- monoclinic HfO₂ [P2₁/c], nearest-neighbor Zr_Hf–La_Hf pair, net spin 2 μB at charge +1 and 1 μB at charge 0: HSE06 hybrid DFT (remark: the host also self-traps holes; from an extrapolated curve; such barriers missed their lab check, and real ones can be far lower) classical capture barrier from the configuration-coordinate curves (hole capture at charge 0) 0.15 eV, Marcus capture barrier (hole capture at charge 0) 0.19 eV
- rutile TiO₂ [P4₂/mnm], Ir_Ti defect, net spin 2 μB at charge +1 and 1 μB at charge 0: DD-r²SCAN (remark: depends on the cell's size; such barriers missed their lab check, and real ones can be far lower) classical capture barrier from the configuration-coordinate curves (electron capture at charge +1) 0.61 eV, Marcus capture barrier (electron capture at charge +1) 0.50 eV
- 4H-SiC, nearest-neighbor Hᵢ–As_Si pair, on the quasi-cubic site of Si, net spin 1 μB at charge +1 and 0 μB at charge 0, in a metastable form at charge +1: r2SCAN meta-GGA (remark: one charge is never the lowest (negative U); such barriers missed their lab check, and real ones can be far lower) classical capture barrier from the configuration-coordinate curves (electron capture at charge +1) 1.34 eV, Marcus capture barrier (electron capture at charge +1) 1.49 eV, classical capture barrier from the configuration-coordinate curves (hole capture at charge 0) 0.02 eV, Marcus capture barrier (hole capture at charge 0) 0.02 eV
- β-Si₃N₄, nearest-neighbor C_Si–Al_Si pair, net spin 1 μB at charge 0 and 0 μB at charge -1, in a metastable form at charge -1: HISS (remark: from an extrapolated curve; such barriers missed their lab check, and real ones can be far lower) classical capture barrier from the configuration-coordinate curves (hole capture at charge -1) 0.46 eV